When an In atom (with a share of the trapped electrons; neighbours O at 2.17, 2.30 and 2.51 Å; nearest metal Zn at 3.14 Å; 3.22 Å from the defect) at an O vacancy holding one H (charge -1; as H on metal; the missing O was bonded to 2 In, 1 Ga and 1 Zn; nearest metals Zn at 2.1 Å, Ga at 2.2 Å, In at 2.6 Å, Ga at 3.2 Å and In at 3.2 Å) in amorphous InGaZnO4 with a low mass density of 4.75 g cm⁻³ is calculated with r²SCAN ΔSCF (remark: not checked against measurements; a learned potential made the glass; it may ionize in a larger cell; metals trap two of the electrons, and in HSE06 such forms are almost never as stable as charge +1; includes a lasting rearrangement of the glass; without the cell's charged background, about 0.2 eV higher per unit of positive charge), the In 3d chemical shift in binding energy, referenced to the average of all In sites in the defect-free film is -1.05 eV.